| Crystal | Symmetry | System | Functional | Remark | Result |
|---|---|---|---|---|---|
| substitutional chlorine impurity (Cl_O) in amorphous In2O3 | - | at an O site originally bonded to In at 2.10 Å, In at 2.18 Å, In at 2.21 Å, In at 2.22 Å, Fermi level at the conduction band minimum, against ½Cl2 and ½O2 | HISS | a learned potential made the glass; not checked against measurements; one site in one model; includes a lasting rearrangement of the glass | formation energy (charge +1) 1.17 eV |
| rutile-type TiO2 with 2 Y and 1 W substituted on the Ti sublattice per 16-formula-unit cell | - | lowest arrangement found, stress-free, space group P1, the ideal rutile cell's axes a ≤ b | PBEsol on r2SCAN+rVV10 geometries | not checked against measurements; the rutile cell can't hold a distortion that may lower it | mean Born effective charge of W along a 8.41 e; mean Born effective charge of W along b 8.28 e; mean Born effective charge of W along c 8.44 e; mean Born effective charge of O along a -2.94 e; mean Born effective charge of O along b -2.95 e; mean Born effective charge of O along c -3.39 e |
| germanium | - | (Bi_Ge + S_Ge) complex, at the measured lattice, charge +1, C3v symmetry, atom: the defect's S, with 3 Ge as neighbours | r²SCAN | - | single-atom (Einstein) wavenumber (stiffest axis, with all other atoms held) 261 cm-1; single-atom (Einstein) wavenumber (middle axis, with all other atoms held) 260 cm-1; single-atom (Einstein) wavenumber (softest axis, with all other atoms held) 173 cm-1; single-atom (Einstein) wavenumber (stiffest axis, with all other atoms held, 64-site cell, one k-point) 265 cm-1 |
| atomic N adsorbed on GaN(10-10), with one NH2 on each top Ga and one H on each top N | - | coverage 1.01 per nm², reacted: N2H2 (with NH2 from the surface, on Ga) | ωB97M-V//r2SCAN+rVV10 | not checked against measurements; other products may be lower | reactive adsorption energy from the gas (negative if exothermic) -2.44 eV |
| defect complex of N_O and H near the interface of amorphous Al2O3 on amorphous InGaZnO4 | - | 6.6 Å into the amorphous InGaZnO4 from interface 2 | HISS | one site in one model; includes a wider rearrangement of the stack; the passivant doesn't stay bonded at the defect; not checked against measurements | binding energy (positive if bound) relative to a free H atom (Fermi level at the CBM of amorphous InGaZnO4) 3.01 eV |
| isolated Y adatom on the bare RuAl(110) surface | - | - | transition-state theory on rev-vdW-DF2 | the same calculation in r2SCAN+rVV10 missed its lab check on barriers | rate per path of hopping in the easiest direction (25 °C) 3800 s⁻¹; rate per path of hopping in the easiest direction (100 °C) 250000 s⁻¹; rate per path of hopping in the easiest direction (250 °C) 2.9e+07 s⁻¹; rate per path of hopping in the easiest direction (400 °C) 4e+08 s⁻¹ |
| gas-phase abstraction Pt(CH3)2(cod) + Br → Pt(cyclo[CH2CH2CHCHCH2CHCHCH])(CH3)2 + HBr | - | cod: 1,5-cyclooctadiene | ωB97X-D3(BJ) | - | activation entropy at 298 K and 1 bar (from separated reactants, doublet path) -110.8 J/(mol K); zero-point contribution to the activation enthalpy (from separated reactants, doublet path) -19.7 kJ/mol |
| amorphous HfO2 on amorphous SiO2 | - | O atom (bonded to 1 H at 0.97 Å and 2 Hf at 2.13 to 2.23 Å; bonded to the added H; 2.2 Å into the amorphous HfO2 from the interface) at interstitial H (charge +1; 1.3 Å into the amorphous HfO2 from the interface) in a stack | r2SCAN ΔSCF on HSE06 geometries | atoms' shifts narrowly missed their lab check; one small model of the interface; includes a wider rearrangement of the stack | core-level O 1s binding-energy shift (relative to the mean line inside the amorphous HfO2 without the defect) 2.25 eV |
| 4H-silicon carbide | - | (Be_Si + Ge_Si) complex, 4H polytype, charge -1, spin 1/2, on the hexagonal site of Si and the hexagonal site of Si, about C1 symmetry, nucleus: Si with 4 C at 1.86 to 1.90 Å, 1.86 Å from the atom with the most spin | DD-PBE0 on HSE06 geometries | the isotropic part lacks core polarization | isotropic ²⁹Si hyperfine coupling a 25.1 MHz; axial ²⁹Si hyperfine coupling b (A∥ = a + 2b) -1.38 MHz |
| solution-phase Si-Si bond oxidation of Si(SiH3)3-SiH3 (Si cluster model, oxidizer: H2SO5, solvent: water) | - | 3 further explicit waters, etchant at 1 mol/L, its parts already together, one-step oxidation | PBE0-D3(BJ)/SMD//B3LYP-D4 | this method missed its lab check | Gibbs energy of the reactant complex relative to the separated reactants (25 °C) 35.4 kJ/mol; Gibbs energy of the transition state relative to the separated reactants (2 Si-O bonds form, Si-Si breaks, O-O breaks and 2 H transfers, 25 °C) 119.2 kJ/mol; Gibbs energy of the product complex relative to the separated reactants (25 °C) -425.2 kJ/mol |
| magnesium oxide | - | Cr_Mg, charge +2, spin 1, about C2h symmetry, nucleus: O with 1 Cr at 1.92 Å and 5 Mg at 2.14 to 2.35 Å, 1.92 Å from the atom with the most spin, mean of 4 alike | HSE06 | - | isotropic ¹⁷O hyperfine coupling a 0.84 MHz; axial ¹⁷O hyperfine coupling b (A∥ = a + 2b) -3.87 MHz; quadrupole coupling eQVzz/h of ¹⁷O -2.79 MHz; field-gradient asymmetry η 0.68; net spin on the atom (in its Voronoi cell) -0.008 electrons; net s spin on the atom (in its PAW sphere) -0.001 electrons |
| P42/nmc tetragonal HfO2, Ho on 6.25% of cation sites, compensating O vacancies on 1.56% of O sites | - | stress-free, one quasi-random Hf30Ho2O63 cell | HSE06 | not checked against measurements; the tetragonal cell is distorted, and is tetragonal only on average | shortest edge of the pseudocubic cell 5.081 Å; middle edge of the pseudocubic cell 5.102 Å; longest edge of the pseudocubic cell 5.181 Å |
| amorphous In-Ga-Zn-O (In:Ga:Zn = 2:1:3) | - | Zn atom (bonded to 4 O and 1 H; to 5 O without the defect; 2.02 Å from the defect) at an O vacancy with one H 3.7 Å away (charge +1; as H on metal; the missing O was bonded to 3 In and 2 Zn; the metals nearest to the vacant site are Zn at 2.2 Å, In at 2.2 Å, In at 2.3 Å, In at 2.5 Å and Zn at 2.5 Å) | r²SCAN | not checked against measurements; a learned potential made the glass; without the cell's charged background, about 0.2 eV higher per unit of positive charge; with the core hole its sign may differ | initial-state Zn 1s binding-energy shift (relative to its element's mean in the defect-free film) 0.18 eV; initial-state Zn 1s binding-energy shift (relative to the same atom without the defect) 0.23 eV |
| diamond cubic Si | Fd-3m | Ge on Si's site next to Se on Si's site, net spin 1 μB at charge +1 and 0 μB at charge 0 | HISS | such values missed their lab check | relaxation energy (charge +1, from the geometry of charge 0) 0.02 eV; Huang Rhys factor (charge +1, from the geometry of charge 0) 0.53; effective phonon energy (charge +1, along the +1/0 configuration coordinate) 36 meV; relaxation energy (charge 0, from the geometry of charge +1) 0.02 eV; Huang Rhys factor (charge 0, from the geometry of charge +1) 0.52; effective phonon energy (charge 0, along the +1/0 configuration coordinate) 36 meV |
| amorphous In-Ga-Zn oxide (In:Ga:Zn = 4:1:1) | - | In atom (bonded to 5 O; 3.64 Å from the defect) at an O vacancy (charge 0; the missing O was bonded to 4 In; nearest metals In at 1.8 Å, In at 2.0 Å, In at 2.4 Å, In at 2.7 Å and In at 3.6 Å) | r²SCAN | such values missed their lab check, which had only other elements; a learned potential made the glass; it may ionize in a larger cell | quadrupole coupling C_Q of ¹¹⁵In 194 MHz; field-gradient asymmetry η 0.35 |
| SiO2 on Si0.5Ge0.5(001) strained to Si | - | Ge atom (bonded to 2 Si at 2.36 to 2.38 Å and 2 Ge at 2.42 to 2.43 Å; 3.3 Å from the defect's centre; 7.6 Å into the Si0.5Ge0.5 from the other interface) at interstitial H (charge +1; 8.3 Å into the Si0.5Ge0.5 from the interface) in a stack | r2SCAN ΔSCF on HSE06 geometries | atoms' shifts narrowly missed their lab check; one small model of the interface; the alloy is an ordered stand-in | core-level Ge 2p binding-energy shift (relative to the mean line inside the Si0.5Ge0.5 without the defect) 0.40 eV |
| aluminum nitride | - | (Ga_Al + Mg_Al) complex, charge 0, spin 1/2, about Cs symmetry, nucleus: N with 3 Al at 1.84 to 1.88 Å and 1 Mg at 1.99 Å, 3.31 Å from the atom with the most spin, mean of 2 alike | HSE06 | - | principal ¹⁴N hyperfine value (smallest in size) -0.59 MHz; principal ¹⁴N hyperfine value (middle in size) -0.60 MHz; principal ¹⁴N hyperfine value (largest in size) 6.24 MHz; core-polarization part of the isotropic ¹⁴N hyperfine coupling -2.19 MHz |
| rock-salt lead selenide | Fm-3m | W_Pb, with the pure elements as reservoirs | rev-vdW-DF2 with HSE06 band edges | not checked against measurements | formation energy with Fermi level in mid gap 2.52 eV; most stable charge with Fermi level in mid gap 4 e |
| gallium antimonide | F-43m | CTB on (111), a rotation twin | HSE06 on r2SCAN geometries | - | step in an electron's potential energy across the fault (going towards the cation face) -0.008 eV |
| 2H-WS2 | P63/mmc | N on S's site next to a vacancy of S, 2H polytype, at the measured lattice, charge -1, C1 symmetry, atom: the defect's N, with 3 W as neighbours | r²SCAN | - | on-site force constant (stiffest axis, with all other atoms held) 18.8 eV/Å²; on-site force constant (middle axis, with all other atoms held) 18.2 eV/Å²; on-site force constant (softest axis, with all other atoms held) 14.9 eV/Å² |
| SiO2(101) (α-cristobalite, 4.9 single silanols/nm²) | - | band of the bend of CH bonded to two C and Ir (mixed with the skeletal bend at CH bonded to two C and Ir; the 2nd highest in wavenumber of 5 such; one mode per cell) at the reacting site after the step O-H* + Ir(MeCp)(chd) → O-Ir(chd)* + MeCpH (chd = 1,3-cyclohexadiene), 1.6 nm² cell | PBEsol | not checked against measurements; the product may have lower forms; rough, from few k-points | infrared intensity (per cell, summed over both in-plane directions) 14 km/mol |
| rutile germanium dioxide | P42/mnm | (Al_Ge + Si_Ge) complex, charge -1 | r²SCAN | such values missed their lab check | initial-state Ge 2p binding-energy shift from the perfect crystal (one atom 4.3 Å from the defect's centre, the lower in value of 2 sorts there) -0.43 eV; initial-state Ge 2p binding-energy shift from the perfect crystal (one atom 4.3 Å from the defect's centre, the higher in value of 2 sorts there) -0.17 eV |
| hydroxylated m-HfO2(-111) with 2.3 terminal and 2.3 bridging OH groups per nm² | - | band of the O-H stretch of hydrogen-bonded OH bonded to two Hf (one mode per cell) at the reacting site after the step O-H* + HfCp2Cl2 → O-Hf(C5H5)2Cl* + HCl, 1.3 nm² cell | rev-vdW-DF2 | not checked against measurements; the product may have lower forms | infrared intensity (per cell, field normal to the surface) 78 km/mol |
| a regular Si-O bond near the interface of amorphous Al2O3 on amorphous SiO2 | - | 0.4 Å into the amorphous Al2O3 from interface 1, total charge 0, reaction: Si-O + H2 → Si-H + H-O | RPBE + transition-state theory with a kT/h prefactor | one path at one site in one model; more than one step, with one saddle converged; not checked against measurements | log10 of the zero-point-corrected forward rate per second (at 125 °C) -22.4; log10 of the zero-point-corrected forward rate per second (at 400 °C) -7.7; log10 of the zero-point-corrected reverse rate per second (at 125 °C) -12.2; log10 of the zero-point-corrected reverse rate per second (at 400 °C) -1.7 |
| baddeleyite (zirconia) | - | (N_O + Sr_Zr) complex, charge +3, on the O site with 3 Zr at 2.05 to 2.16 Å, atom: O with 1 N at 1.27 Å, 2 Zr at 2.27 to 2.60 Å and 1 Sr at 2.41 Å, 1.3 Å from the defect | r2SCAN ΔSCF | such values missed their lab check; less sure, as charge may have moved towards the hole | core-level O 1s binding-energy shift (relative to the same site in the perfect crystal) 4.53 eV; core-level O 1s binding-energy shift (relative to the mean over O's sites in the perfect crystal) 4.31 eV; final-state (screening) part of the O 1s shift (relative to the same site in the perfect crystal) 0.03 eV |
| CuAl2 | I4/mcm | randomly placed Pt atoms on Cu sites, 2.9 per 100 lattice sites, or 9% of the Cu sites, atoms at rest, averaged over directions | PBEsol + Kubo-Greenwood | - | residual resistivity 5.6 μΩ cm; residual resistivity per defect concentration 2.0 μΩ cm per % of sites |
| decomposition of surface-bound CHCCCHCHO to surface-bound CHCCCHCO and hydrogen adatom on Rh(100) | - | - | RPBE//rev-vdW-DF2 | not checked against measurements | reaction energy (each species adsorbed separately) -0.27 eV |
| gas-phase metathesis reaction between Mo(N(CH3)2)4 and SiH2I2 yielding Mo(N(CH3)2)3I plus SiH2IN(CH3)2 | - | - | ωB97M-V//ωB97X-D3(BJ) | - | Eckart tunneling factor at the highest transition state (100 °C) 1; Eckart tunneling factor at the highest transition state (200 °C) 1; Eckart tunneling factor at the highest transition state (300 °C) 1; Eckart tunneling factor at the highest transition state (400 °C) 1 |
| amorphous In-Ga-Zn-O (In:Ga:Zn = 2:1:1) | - | O atom (bonded to 3 In and 1 Ga; 2.98 Å from the defect) at an O vacancy holding two H (charge 0; as two H on metals; the missing O was bonded to 3 In; nearest metals In at 1.9 Å, In at 2.1 Å, In at 2.3 Å, In at 3.1 Å and Ga at 3.4 Å) | r²SCAN | such values missed their lab check; a learned potential made the glass | quadrupole coupling C_Q of ¹⁷O 1.18 MHz; field-gradient asymmetry η 0.78 |
| CH3 adsorbed on Mo(110) precovered with 1.1 PhMe per nm² | - | 1.75 nm² cell | rev-vdW-DF2 | - | shortest bond from adsorbate C to surface Mo 2.30 Å; longest C-H bond length within the adsorbate 1.13 Å |
| aqueous Hf-O scission with the HF/H3O⁺ pair as the etchant (Hf(OH)F2-OHf(OH)3 cluster for HfO2) | - | 3 further explicit waters, etchant at 1 mol/L, its parts already together, a path on which the metal first binds the new group | r2SCAN-D4/SMD//B3LYP-D4 | this method missed its lab check; the change with temperature is unreliable; the metal has fewer neighbors than in many solids, so may react far more easily than its film; the metal may hold too few waters; ωB97M-V's barriers on metals are below measured ones; forms with a further bridge, which can be much lower, were left out | log10 of the Eyring rate per bond in s⁻¹ (80 °C, 1 mol/L of preassociated etchant) 4.4 |
| F occupying the oxygen site in amorphous 10:1:1 In-Ga-Zn oxide | - | at an O site originally bonded to In at 2.09 Å, In at 2.15 Å, In at 2.18 Å | HSE06 (relaxed in HSE06) | a learned potential made the glass; not checked against measurements; one site in one model | Fermi level, counted upwards from the conduction band minimum, at which the ion takes two electrons and parts into a neutral O vacancy and a distant ion (charge +1) 0.86 eV |